Simulation summary

Hf2ZrNiIr2Al3 in Amm2 was studied in DFT (r2SCAN), where its plasma energy equals 3.67 eV, its Fermi velocity v$_F$ (rms) equals 4.41 ×10⁵ m/s, its product of resistivity and mean free path equals 18.3 ×10⁻¹⁶ Ω m², its ħω_p,min equals 1.79 eV, its maximum plasma energy ħω_p equals 5.82 eV and its resistivity–mean free path product along the best axis equals 7.72 ×10⁻¹⁶ Ω m².
SrPtP$_2$O$_7$ in Imma, No. 74 was studied in DFT (r2SCAN), where its a-axis hole effective mass equals 0.17 m_0.
Within DFT (r2SCAN), KZnBP$_2$O$_8$ in C2/c, No. 15 is found to have an electron effective mass m* of 0.61 m_0.
NbPdAs$_2$ in Pnma, No. 62 was studied in DFT (r2SCAN), where its mean Bader atomic volume of niobium equals 13.7 Å3, its mean Bader atomic volume of palladium equals 16.6 Å3 and its mean Bader atomic volume of arsenic equals 18.4 Å3.
Within hybrid DFT (HSE06), Cs2LaCeS4 in P-3m1 is found to have a theoretical lowest direct bandgap of 2.92 eV.
Within DFT (r2SCAN), Ti$_{13}$Rh$_8$Al$_9$ in R3m, No. 160 is found to have a J$_s$ of 0.010 T and an electron spin polarisation at ε$_F$ of 5 %.
K2LiPt2O6 in C2/m was studied in DFT (r2SCAN), where its volume per atom equals 13.6 Å³/atom.
HoCrB4 in Pbam was studied in DFT (r2SCAN), where its maximum sphere-projected spin moment m$_s$ without 4f moments equals 1.62 Bohr magnetons and its energy of the most stable non-altermagnetic spin configuration with respect to the most stable altermagnetic one equals -198 meV per magnetic atom.